{"formula": "baddeleyite (O₂Zr)", "case": "Nb-for-Zr substitution neighboring interstitial O, charge 0, spin 1/2, about C1 symmetry, nucleus: Zr with 7 O at 2.06 to 2.30 Å, 3.13 Å from the atom with the most spin", "xc": "hybrid DFT (HSE06)", "remark": "this charge is never the stable one; the sign means little, as η is near 1", "⁹¹Zr quadrupole coupling constant CQ [MHz]": 22.1, "ηQ": 0.92}